DD-PBE0 on HSE06 geometries run on hexagonal gallium mononitride, Fe in an interstitial position, charge +1, spin 3/2, about C3v symmetry, nucleus: Fe with 3 N at 2.11 Å and 6 Ga at 2.29 to 2.53 Å, part of the defect and with the most spin (remark: transition-metal guests' couplings missed their lab check; the orbital term is left out, and may be large) finished: ⁵⁷Fe isotropic HFC constant = -15.7 MHz, ⁵⁷Fe dipolar hyperfine parameter A_dip (A∥ = A_iso + 2A_dip) = 1.67 MHz
DD-PBE0 on HSE06 geometries run on diamond cubic elemental silicon, substitutional In paired with Fe in an interstitial position, charge 0, spin 3/2, about C2v symmetry, nucleus: Fe with 9 Si at 2.42 to 2.81 Å and 1 In at 2.74 Å, part of the defect and with the most spin (remark: transition-metal guests' couplings missed their lab check; the orbital term is left out, and may be large) finished: ⁵⁷Fe isotropic HFC constant = -11.8 MHz, ⁵⁷Fe dipolar hyperfine parameter A_dip (A∥ = A_iso + 2A_dip) = -1.95 MHz